When tetragonal SrAgZnGa2 [I-4m2, no. 119] is calculated with PET-OMAD-S (machine-learned potential), the Hill shear modulus is 27.71 GPa, the Young's modulus E in the Hill approximation is 71.82 GPa, the elastic stiffness c11 is 107.7 GPa, the elastic stiffness c12 is 17.97 GPa, the elastic stiffness c13 is 45.77 GPa and the elastic stiffness c33 is 95.94 GPa.

When rhombohedral PbGeSi6 [R3m, no. 160] is calculated with PET-MAD-S 1.6 (machine-learned potential), the Hill shear modulus is 41.04 GPa, the Young's modulus E in the Hill approximation is 103.6 GPa, the elastic stiffness c11 is 132.1 GPa, the elastic stiffness c12 is 46.71 GPa, the elastic stiffness c13 is 39.26 GPa and the elastic stiffness c33 is 140.4 GPa.

When AuCrO2 [Cmcm] is calculated with PBEsol, the Hill shear modulus is 54.18 GPa, the Young's modulus E in the Hill approximation is 147.7 GPa, the highest zone-center phonon frequency of the computed cell is 644.0 cm⁻¹, the max. atomic spin moment m_s is 2.401 μB, the ν (Hill average) is 0.363 and the longitudinal wave speed c_L in a polycrystal is 4.999 km s⁻¹.

When CaGa2O4 [P21/m] is calculated with MACE-MPA-0 (machine-learned potential), the Hill shear modulus is 59.63 GPa, the Young's modulus E in the Hill approximation is 155.5 GPa, the ν (Hill average) is 0.303, the longitudinal wave speed c_L in a polycrystal is 6.561 km s⁻¹, the v_t (polycrystal) is 3.485 km s⁻¹ and the Θ_D (elastic) is 509.8 K.

When tetragonal Ti4IrPt [P4/mmm, no. 123] is calculated with MACE-MPA-0 (machine-learned potential), the Hill shear modulus is 76.32 GPa, the Young's modulus E in the Hill approximation is 203.1 GPa, the elastic stiffness c11 is 281.1 GPa, the elastic stiffness c12 is 170.2 GPa, the elastic stiffness c13 is 156.1 GPa and the elastic stiffness c33 is 269.0 GPa.

We ran SevenNet-0 (machine-learned potential) on rhombohedral PbCd5Te6 [R3, no. 146] and found that its Hill shear modulus is 7.80 GPa, its Young's modulus E in the Hill approximation is 21.71 GPa, its elastic stiffness c11 is 43.54 GPa, its elastic stiffness c12 is 28.82 GPa, its elastic stiffness c13 is 26.19 GPa and its elastic stiffness c33 is 50.02 GPa.

When orthorhombic Sc3InO4Cl2Br2 [Fmm2, no. 42] is calculated with HSE06+D3(BJ), the Hill shear modulus is 26.69 GPa, the Young's modulus E in the Hill approximation is 66.02 GPa, the highest zone-center phonon frequency of the computed cell is 655.8 cm⁻¹, the enthalpy of mixing ΔH_mix from the Pmm2 end members Sc2O2ClBr and In2O2ClBr is 18.48 meV per atom and the ν (Hill average) is 0.237.

We ran MACE-MPA-0 (machine-learned potential) on tetragonal Mg3VRh4 [P4/mmm, no. 123] and found that its Hill shear modulus is 62.53 GPa, its Young's modulus E in the Hill approximation is 162.5 GPa, its elastic stiffness c11 is 230.9 GPa, its elastic stiffness c12 is 79.15 GPa, its elastic stiffness c13 is 103.0 GPa and its elastic stiffness c33 is 184.6 GPa.

When rhombohedral Y2InS [R-3m, no. 166] is calculated with PET-OMat-S (machine-learned potential), the Hill shear modulus is 33.12 GPa, the Young's modulus E in the Hill approximation is 84.94 GPa, the elastic stiffness c11 is 107.9 GPa, the elastic stiffness c12 is 31.05 GPa, the elastic stiffness c13 is 54.01 GPa and the elastic stiffness c33 is 92.06 GPa.

When hexagonal TaNb5N6 [P-62m, no. 189] is calculated with PET-OMat-S (machine-learned potential), the Hill shear modulus is 177.1 GPa, the Young's modulus E in the Hill approximation is 450.3 GPa, the elastic stiffness c11 is 550.4 GPa, the elastic stiffness c12 is 228.7 GPa, the elastic stiffness c13 is 195.3 GPa and the elastic stiffness c33 is 615.6 GPa.

We ran EAM (force field) on TaMoNiAl [F-43m] and found that its Hill shear modulus is 30.83 GPa, its Young's modulus E in the Hill approximation is 85.14 GPa, its elastic stiffness c11 is 135.5 GPa, its elastic stiffness c12 is 110.7 GPa, its elastic stiffness c44 is 55.70 GPa and its ν (Hill average) is 0.381.

We ran MACE-MPA-0 (machine-learned potential) on Ni5PtRh2 [I4/mmm] and found that its Hill shear modulus is 96.51 GPa, its Young's modulus E in the Hill approximation is 252.6 GPa, its highest zone-center phonon frequency of the computed cell is 254.4 cm⁻¹, its ν (Hill average) is 0.308, its longitudinal wave speed c_L in a polycrystal is 5.511 km s⁻¹ and its v_t (polycrystal) is 2.900 km s⁻¹.

We ran PET-OMAD-S (machine-learned potential) on tetragonal CaIrRuSn2 [I-4m2, no. 119] and found that its Hill shear modulus is 29.24 GPa, its Young's modulus E in the Hill approximation is 79.75 GPa, its elastic stiffness c11 is 134.4 GPa, its elastic stiffness c12 is 65.00 GPa, its elastic stiffness c13 is 84.79 GPa and its elastic stiffness c33 is 146.8 GPa.

We ran PBEsol on Ni2ZrTiO6 [R3] and found that its Hill shear modulus is 70.18 GPa, its Young's modulus E in the Hill approximation is 186.8 GPa, its highest zone-center phonon frequency of the computed cell is 647.6 cm⁻¹, its max. atomic spin moment m_s is 1.536 μB, its enthalpy of mixing ΔH_mix from the R-3 end members NiTiO3 and NiZrO3 is -1.424 meV per atom and its ν (Hill average) is 0.331.

We ran PET-OMat-S (machine-learned potential) on monoclinic Ta5Ru [C2/m, no. 12] and found that its Hill shear modulus is 70.56 GPa, its Young's modulus E in the Hill approximation is 190.6 GPa, its ν (Hill average) is 0.350, its longitudinal wave speed c_L in a polycrystal is 4.379 km s⁻¹, its v_t (polycrystal) is 2.101 km s⁻¹ and its Θ_D (elastic) is 271.3 K.

When In2GaAlSb4 [Cm] is calculated with PBEsol, the Hill shear modulus is 23.59 GPa, the Young's modulus E in the Hill approximation is 60.52 GPa, the ν (Hill average) is 0.283, the theoretical Vickers hardness (H_v, empirical model) is 3.563 GPa, the longitudinal wave speed c_L in a polycrystal is 3.823 km s⁻¹ and the v_t (polycrystal) is 2.105 km s⁻¹.

When trigonal Hf2Ti2CN3 [P-3m1, no. 164] is calculated with SevenNet-0 (machine-learned potential), the Hill shear modulus is 115.7 GPa, the Young's modulus E in the Hill approximation is 306.5 GPa, the elastic stiffness c11 is 444.8 GPa, the elastic stiffness c12 is 228.9 GPa, the elastic stiffness c13 is 191.2 GPa and the elastic stiffness c33 is 506.8 GPa.

We ran PET-OMAD-S (machine-learned potential) on orthorhombic MgWO4 [Cmcm, no. 63] and found that its Hill shear modulus is 39.81 GPa, its Young's modulus E in the Hill approximation is 97.00 GPa, its ν (Hill average) is 0.218, its longitudinal wave speed c_L in a polycrystal is 4.407 km s⁻¹, its v_t (polycrystal) is 2.646 km s⁻¹ and its Θ_D (elastic) is 368.3 K.

When orthorhombic ordered CaS0.2Se0.8 [Immm, no. 71] is calculated with PET-OMAD-S (machine-learned potential), the Hill shear modulus is 33.84 GPa, the Young's modulus E in the Hill approximation is 83.12 GPa, the ν (Hill average) is 0.228, the longitudinal wave speed c_L in a polycrystal is 5.099 km s⁻¹, the v_t (polycrystal) is 3.026 km s⁻¹ and the Θ_D (elastic) is 342.9 K.

We ran HISS on orthorhombic ordered LaBr2I0.5Cl0.5 [Amm2, no. 38] and found that its Hill shear modulus is 6.40 GPa, its Young's modulus E in the Hill approximation is 15.93 GPa, its highest zone-center phonon frequency of the computed cell is 224.1 cm⁻¹, its enthalpy of mixing ΔH_mix from the Cmcm end members LaBr2I and LaBr2Cl is 4.581 meV per atom, its ν (Hill average) is 0.244 and its longitudinal wave speed c_L in a polycrystal is 2.062 km s⁻¹.

When tetragonal ordered Hf0.5Zr0.5Zn [P4mm, no. 99] is calculated with PET-OMAD-S (machine-learned potential), the Hill shear modulus is 45.84 GPa, the Young's modulus E in the Hill approximation is 118.6 GPa, the elastic stiffness c11 is 136.6 GPa, the elastic stiffness c12 is 62.69 GPa, the elastic stiffness c13 is 80.29 GPa and the elastic stiffness c33 is 146.4 GPa.

We ran PET-MAD-S 1.6 (machine-learned potential) on HfZn2Ge [P4/mmm] and found that its Hill shear modulus is 59.76 GPa, its Young's modulus E in the Hill approximation is 151.7 GPa, its elastic stiffness c11 is 211.8 GPa, its elastic stiffness c12 is 80.00 GPa, its elastic stiffness c13 is 69.96 GPa and its elastic stiffness c33 is 143.2 GPa.

We ran PET-OMAD-S (machine-learned potential) on tetragonal Ti2InSb3 [P-4m2, no. 115] and found that its Hill shear modulus is 55.17 GPa, its Young's modulus E in the Hill approximation is 138.2 GPa, its elastic stiffness c11 is 149.1 GPa, its elastic stiffness c12 is 83.24 GPa, its elastic stiffness c13 is 48.03 GPa and its elastic stiffness c33 is 182.4 GPa.

We ran PET-OMat-S (machine-learned potential) on Mn2InGa [P4/mmm] and found that its Hill shear modulus is 51.88 GPa, its Young's modulus E in the Hill approximation is 129.2 GPa, its elastic stiffness c11 is 177.0 GPa, its elastic stiffness c12 is 41.11 GPa, its elastic stiffness c13 is 54.12 GPa and its elastic stiffness c33 is 116.6 GPa.

When CuAu-ordered CuInS2 [P-4m2, no. 115] is calculated with PBEsol, the Hill shear modulus is 26.50 GPa, the Young's modulus E in the Hill approximation is 71.29 GPa, the elastic stiffness c11 is 124.4 GPa, the elastic stiffness c12 is 41.57 GPa, the elastic stiffness c13 is 65.08 GPa and the elastic stiffness c33 is 97.31 GPa.

We ran PET-OMat-S (machine-learned potential) on trigonal Ti2PtAl3 [P3m1, no. 156] and found that its Hill shear modulus is 24.14 GPa, its Young's modulus E in the Hill approximation is 67.53 GPa, its elastic stiffness c11 is 133.5 GPa, its elastic stiffness c12 is 100.3 GPa, its elastic stiffness c13 is 82.50 GPa and its elastic stiffness c33 is 213.4 GPa.

When NbVO5 [Ama2] is calculated with HSE03, the Hill shear modulus is 10.38 GPa, the Young's modulus E in the Hill approximation is 29.48 GPa, the highest zone-center phonon frequency of the computed cell is 1077 cm⁻¹, the enthalpy of mixing ΔH_mix from the Cc end members V2O5 and Nb2O5 is -30.82 meV per atom, the ν (Hill average) is 0.421 and the longitudinal wave speed c_L in a polycrystal is 5.354 km s⁻¹.

We ran PET-MAD-S 1.6 (machine-learned potential) on tetragonal Fr2KH3 [I4/mmm, no. 139] and found that its Hill shear modulus is 7.14 GPa, its Young's modulus E in the Hill approximation is 18.13 GPa, its elastic stiffness c11 is 26.60 GPa, its elastic stiffness c12 is 8.83 GPa, its elastic stiffness c13 is 8.22 GPa and its elastic stiffness c33 is 16.83 GPa.

We ran PBEsol on trigonal In2AlN2As [P3m1, no. 156] and found that its Hill shear modulus is 29.83 GPa, its Young's modulus E in the Hill approximation is 81.49 GPa, its elastic stiffness c11 is 142.1 GPa, its elastic stiffness c12 is 77.83 GPa, its elastic stiffness c13 is 72.99 GPa and its elastic stiffness c33 is 185.4 GPa.

We ran PET-OMat-S (machine-learned potential) on orthorhombic Sc2HfN2 [Immm, no. 71] and found that its Hill shear modulus is 96.37 GPa, its Young's modulus E in the Hill approximation is 236.8 GPa, its ν (Hill average) is 0.229, its longitudinal wave speed c_L in a polycrystal is 6.262 km s⁻¹, its v_t (polycrystal) is 3.714 km s⁻¹ and its Θ_D (elastic) is 507.0 K.

When hexagonal Mg3Y3AgSi2 [P-62m, no. 189] is calculated with PET-OMat-S (machine-learned potential), the Hill shear modulus is 47.34 GPa, the Young's modulus E in the Hill approximation is 115.5 GPa, the elastic stiffness c11 is 125.5 GPa, the elastic stiffness c12 is 27.12 GPa, the elastic stiffness c13 is 51.12 GPa and the elastic stiffness c33 is 108.4 GPa.

When tetragonal PtAgCuAl [P4_2/mmc, no. 131] is calculated with SevenNet-0 (machine-learned potential), the Hill shear modulus is 31.84 GPa, the Young's modulus E in the Hill approximation is 89.19 GPa, the elastic stiffness c11 is 206.1 GPa, the elastic stiffness c12 is 114.2 GPa, the elastic stiffness c13 is 137.2 GPa and the elastic stiffness c33 is 162.3 GPa.